{"formula": "SrYMg2Au4", "sg": "R-3m", "xc": "r²SCAN", "resistivity–mean free path product along the worst axis [×10⁻¹⁶ Ω m²]": 28.1}